Simulation summary

| compound | space group | method | remark | density [g/cm³] | experiment |
|---|---|---|---|---|---|
| C15 YFe2 | Fd-3m | DFT-r2SCAN | - | 6.68 | - |
| Y2Co5Si4 | No. 69 | DFT-r2SCAN | - | 6.17 | - |
| RbK2Gd(PO4)2 | No. 164 | DFT-r2SCAN | - | 3.89 | - |
| CsNaTiS3 | No. 15 | r²SCAN+rVV10 | - | 3.18 | - |
| YbRu2 | No. 194 | DFT-r2SCAN | - | 12 | - |
| Sr2PdIn | R3m | r²SCAN+rVV10 | elastically unstable | 4.51 | - |
| Zn3Ga4Al2 | P3m1 | DFT-r2SCAN | - | 5.90 | - |
| hcp iron | - | DFT-r2SCAN | - | 7.62 | density 8.28 g/cm³ (ϵ (hcp), 300 K, high-pressure phase, extrapolated to zero pressure) |